First-principles data

| crystal | symmetry | system | theory | remark | result | observed |
|---|---|---|---|---|---|---|
| tetragonal Pd₃CaSr₂Sb₄ | P4̄m2 | neutral Pd-on-Sb antisite (Pd_Sb) (site 2 of 3), 30-atom cell, μ_i = μ_i(pure element) | DFT (PBEsol) | - | formation energy 0.62 eV | - |
| monoclinic Cd₂Rb₂OSe₂ (010) surface | C2/m | 10.6 Å thick | r2SCAN+D4 | - | ionization energy 4.78 eV | - |
| CaMg2Pt | Pnma | - | DFT (r2SCAN) | - | lattice constant a 7.914 Å; lattice constant b 7.929 Å; lattice constant c 5.675 Å | - |
| monoclinic Sn₇TiO₁₆ | C2 | - | SevenNet-0 (machine-learned potential) | - | volume 12.1 Å³/atom | - |
| wolframite-type VInO₄ | P2/c | Cu substituting for In (Cu_In), 1 of 4 replaced | hybrid DFT (HSE06) | - | lattice constant a 4.629 Å; lattice constant b 5.625 Å; lattice constant c 4.885 Å; mean distance from the doped site to its 6 nearest neighbours 2.051 Å; change in volume per atom -2.821 % | - |
| orthorhombic Fe₈Zr₂SiGe₃ | Amm2 | - | rVV10 | - | net magnetic moment 0.49 μB/atom | - |
| rhombohedral BiSnCa₂O₆ | R3 | neutral H interstitial defect (Hᵢ), 30-atom cell, μ_i = μ_i(pure element) | DFT (r2SCAN) | - | formation energy 1.36 eV | - |
| CoMg4Zn4 | P-6 | - | DFT (r2SCAN) | - | density 4.722 g/cm³; mean distance to the nearest neighbour 2.644 Å; lattice constant a 7.631 Å; lattice constant c 2.913 Å; mean distance from Zn to its 11 nearest neighbours 2.847 Å; mean distance from Mg to its 11 nearest neighbours 2.841 Å | - |
| orthorhombic NiCoZr₂Sb₂ | Fdd2 | Fe substituting for Co (Fe_Co), 1 of 4 replaced | DFT (PBEsol) | - | density of states within about 0.4 eV of the Fermi level 0.428 states/eV per atom | - |
| rhombohedral FeKO₃ | R3̄m | - | SCAN+rVV10 | doubtful: it includes the strain energy of another functional's geometry | formation energy -1.40 eV/atom | - |
| RbTlIn2I2Cl2 | P2/m | - | mBEEF | doubtful: the cell and its end members may not have kept one structure | energy of mixing from RbTlIn2I4 and RbTlIn2Cl4 in the P2/m structure 46.49 meV/atom | - |
| AgAsS | Pnma | Se substituting for As, 1 in 8 | hybrid DFT (HSE06) | - | calculated gap between filled and empty levels 0.000 eV | - |
| Ta6PtSn | Pm-3 | neutral Sn-on-Pt antisite, 32-atom cell | MS1 | - | density of states within about 0.4 eV of the Fermi level 0.993 states/eV per atom | - |
| La2CrO6 | C2/c | (001) surface, 12.0 Å film | r2SCAN+rVV10 | - | electron affinity 3.20 eV | - |
| cubic Mn₂W | Fd3̄m | Fe substituting for Mn (Fe_Mn), 1 of 16 replaced | optB86b-vdW | - | density of states within about 0.4 eV of the Fermi level 1.292 states/eV per atom | - |
| cubic In₂Sc₆O (111) surface | Fm3̄m | 15.4 Å thick | DFT (PBEsol) | - | density of states within about 0.2 eV of the Fermi level 1.195 states/eV per atom | - |
| orthorhombic SnCaO₃ | Pnma | - | PBE0-1/3 | - | calculated widest gap near the Fermi level 5.769 eV; calculated gap between filled and empty levels 5.769 eV | band gap 4.4 eV (orthorhombic perovskite) |
| rhombohedral WB₂ | R3̄m | - | hybrid DFT (HSE06) | doubtful: it includes the strain energy of another functional's geometry | formation energy -0.35 eV/atom | - |
| Ba4SSe3 | Pmmm | Te substituting for S, 1 in 4 | DD-r2SCANH | - | calculated widest gap near the Fermi level 3.469 eV; calculated gap between filled and empty levels 3.469 eV | - |
| HfPt2S3Se3 | P3m1 | Br substituting for S (site 1 of 3), 1 in 12 | HSE06+D3(BJ) | doubtful: the moment doesn't fit the electron count, so bands are partly filled on this k-mesh | calculated widest gap near the Fermi level 0.466 eV; calculated gap between filled and empty levels 0.000 eV; net spin moment of the cell 0.500 μB; largest spin moment on one atom 0.075 μB | - |
| monoclinic Pb₃Se₂Te (110) surface | P2/m | 7.6 Å thick | DFT (r2SCAN) | - | ionization energy 5.03 eV | - |
| CuInS2 | R3m | (11-20) surface, 3.9 Å film | G0W0+BSE | - | binding energy of the lowest direct exciton 1.002 eV; energy of the lowest bright exciton 2.179 eV | - |
| rhombohedral Cr₂Ti₂C₃N (112̄0) surface | R3̄m | 4.4 Å thick | hybrid DFT (HSE06) | doubtful: it includes the strain energy of another functional's geometry | surface energy 2.96 J/m2 | - |
| orthorhombic GaIrYLa | Amm2 | - | r2SCAN+SOC | - | volume 24.3 Å³/atom | - |